Simulation summary

Q: What does r2SCAN+U give for tetragonal Ti₂RuO₆ [P4₂/mnm]?
A: The mass density is 5.12 g/cm3 and the energy above the lowest-energy combination of other phases is 54 meV per atom.

Q: What does DFT-r2SCAN give for TaCoSi2 [Pnma]?
A: The mass density is 9.60 g/cm3, the energy above the lowest-energy combination of other phases is 35 meV per atom, the cohesive energy per atom is 6.03 eV per atom and the density of states at the Fermi level is 0.44 per eV per atom.

Q: What does DFT-r2SCAN give for trigonal Fe₂AgGe [P3̄]?
A: The mass density is 8.38 g/cm3, the energy above the lowest-energy combination of other phases is 49 meV per atom, the cohesive energy per atom is 4.02 eV per atom and the density of states at the Fermi level is 0.41 per eV per atom.

Task: estimate the r2SCAN+rVV10 result for monoclinic PtSb₂S₄ [P2₁/m].
Answer: mass density 5.94 g/cm3, energy above the lowest-energy combination of other phases 51 meV per atom and cohesive energy per atom 3.76 eV per atom

Task: estimate the r2SCAN+rVV10 result for triclinic BiRu₂O₅ [P1̄].
Answer: mass density 8.44 g/cm3, energy above the lowest-energy combination of other phases 32 meV per atom, cohesive energy per atom 4.97 eV per atom and density of states at the Fermi level 0.16 per eV per atom

Task: estimate the r2SCAN+rVV10 result for trigonal CoAl₂Se₄ [P3̄m1].
Answer: mass density 4.47 g/cm3 and cohesive energy per atom 4.03 eV per atom

Task: estimate the DFT-PBEsol result for tetragonal LiMg₂Ti₄VN₈ [P4̄m2].
Answer: mass density 4.64 g/cm3, energy above the lowest-energy combination of other phases 80 meV per atom and density of states at the Fermi level 0.26 per eV per atom

Q: What does r2SCAN+rVV10 give for trigonal Cr₄Zr₃Se₁₂ [P3]?
A: The mass density is 5.54 g/cm3, the cohesive energy per atom is 4.60 eV per atom and the density of states at the Fermi level is 0.043 per eV per atom.

Task: estimate the DFT-r2SCAN result for BaZn4O5 [Cmc21].
Answer: mass density 5.79 g/cm3, energy above the lowest-energy combination of other phases 55 meV per atom and cohesive energy per atom 4.02 eV per atom

Task: estimate the DFT-r2SCAN result for monoclinic Ca₅Zr₃Ge₇TeO₂₈ [Pm] (spin-paired calculation).
Answer: mass density 5.38 g/cm3 and cohesive energy per atom 5.65 eV per atom

Task: estimate the DFT-r2SCAN result for rhombohedral Zn₂WO₄ [R3m] (spin-paired calculation).
Answer: mass density 7.76 g/cm3 and cohesive energy per atom 4.94 eV per atom

Q: What does DFT-r2SCAN give for monoclinic Ca₂AlAsO₆ [P2₁/c]?
A: The mass density is 4.59 g/cm3, the energy above the lowest-energy combination of other phases is 71 meV per atom and the cohesive energy per atom is 5.46 eV per atom.